{"formula": "SiO2(101) surface in the α-cristobalite phase with a silanol number of 4.9 OH/nm² (single silanols)", "case": "etch step (*NH)SiF3 + HCl(g) → *NH2 + SiClF3(g) (HCl breaking the last Si-N back bond), in-plane cell area of 1.63 nm²", "xc": "rev-vdW-DF2//r2SCAN+rVV10", "remark": "r2SCAN+rVV10 missed its lab check on barriers; a higher saddle may lie on the way; the reference surface relaxed to a lower form; the saddle covers only a later part of the step", "energy barrier from the adsorbed reactants to the transition state [eV]": 0.22, "energy of the transition state with respect to the infinitely separated reactants [eV]": -0.18, "effective barrier (largest energy rise from an earlier to a later state along the pathway, including desorption) [eV]": 0.34}